alpha-AgAlO2, +1.6% isotropic strain within the (0001) plane | OFR2 | E(ε) − E(0): 5.991 meV per atom | direction-averaged in-plane stress σ_ip (positive for tension): 5.502 GPa